Simulation summary

Crystal	Space group	System	Theory	Remark	Result	experiment
Ta2V0.333Mg0.667O6	P42/mnm, No. 136	random substitutional alloy	r2SCAN+U	-	atomic volume 11 Å³/atom	-
4H-SiC	-	Sc on the Si site paired with Sc on the Si site	HSE06 hybrid DFT	-	binding energy of the complex for Fermi level at the valence band maximum (positive if bound) -0.02 eV; binding energy of the complex for Fermi level in the middle of the gap (positive if bound) -0.48 eV; binding energy of the complex for Fermi level at the conduction band minimum (positive if bound) -0.48 eV; binding energy of the complex for neutral pair from neutral constituents (positive if bound) -0.02 eV	-
La4Ga2O9 cuspidine (010) surface	-	terminated by 2 Ga, with 2 O, a half layer of O, 2 O and 2 La beneath, from the bulk band edges	HSE06 hybrid DFT	-	electron affinity χ 1.3 eV	-
GeSbTe3 (10-17) surface	R-3, No. 148	terminated by a half layer of Te, with Te (out of SbTe), Ge, Sb (out of SbTe), Te, a half layer of Te and Te beneath, from the bulk band edges	r2SCAN+rVV10	-	valence band maximum below the vacuum level 4.8 eV	-
Fe3AlC (01-12) surface	R-3m, No. 166	terminated by 2 Fe, with FeAlC beneath	r2SCAN meta-GGA	-	E_vac − EF 4.2 eV	-
ordered Hf0.5Ti0.5O2	I41/a, No. 88	O self-interstitial, at the defect's most favorable μ limit	r2SCAN with HSE06 band edges	further charges may be stable	formation energy with the Fermi level at midgap 2.31 eV	-
Li2Nd2Ge3	Cmcm	(010) surface, ending in 2 Li over Ge	r2SCAN meta-GGA	-	E_vac − EF 3.2 eV	-
NaSmSe2	R-3m, No. 166	Mg on the Sm site	HSE06 hybrid DFT	4f levels left out	ε(+/−) − Ev 0.39 eV; Ec − ε(+/−) 2.15 eV	-
Sc2MgO (10-11) surface	R-3m, No. 166	Mg-terminated, with Sc beneath and, on the other side, Sc-terminated, with O beneath	r2SCAN meta-GGA	-	mean surface excess energy per unit area 1.28 J/m^2; directionally averaged mean tensile surface stress f 1.0 N/m	-
ordered CdTe0.25Se0.75 (110) surface	P-43m, No. 215	Cd2TeSe-terminated, with Cd2Se2 beneath, from the bulk band edges	HSE06 hybrid DFT	-	electron affinity χ 4.7 eV	-
LaCu0.75Al0.25O3	R-3c, No. 167	random substitutional alloy	HSE06 hybrid DFT	-	calculated band gap Eg 1.8 eV	-
B-Nb2O5	C2/c	(001) surface, ending in O over O, from the bulk band edges	HSE06 hybrid DFT	-	valence band maximum below the vacuum level 8.9 eV	Nb2O5 (phase not stated): ionisation energy = 7.79 eV
monoclinic ZrO2	P21/c	Ca on Zr's site next to Ta on Zr's site	PBE0	the host may rearrange around Ca_Zr–Ta_Zr(+1)	ε(+/−) − Ev 1.48 eV	-
GaAs	-	vacancy-mediated S diffusion on the As sublattice, zinc-blende, -2 charge state	RPA+ on r2SCAN's orbitals	this method missed its lab check	3D migration barrier 3.03 eV	-
Li4GeO4 (221) surface	Cmcm, No. 63	terminated by a half layer of Li, with Li, 2 O (out of LiO2), Li (out of LiO2), O, Li, GeO, a half layer of Li and GeO beneath	r2SCAN meta-GGA	-	E_surf 0.8 J/m^2	-
TaNb2Te6	Cm, No. 8	-	r2SCAN+rVV10	-	basal spacing of the crystal 6.72 angstrom; min. interlayer contact length 3.61 angstrom	-